DFT results

When ordered Ba2Zn0.5Cd0.5 in P2/m is calculated with HISS, the atomic volume is 46.7 A^3/atom.
We ran r²SCAN+rVV10 on SnPbZn2SeTe3 in Pm and found that its E_f is -0.42 eV per atom.